Crystal & Space group & Case & Functional & Remark & Result \\
\hline
TiC & Fm3̄m & Sb-on-C substitution (SbC), chemical potentials bounded by the elemental phases or spontaneous vacancy formation, competing compounds not considered & optB86b-vdW on r2SCAN geometries & not checked against measurements & heat of solution of bulk antimony at the Ti-rich limit 5.54 eV; heat of solution of bulk antimony at the C-rich limit 6.41 eV \\
Ti5Si3 & P63/mcm & interstitial Rh & RPBE on r2SCAN geometries & not checked against measurements & dissolution energy of Rh, referenced to bulk Rh 0.34 eV \\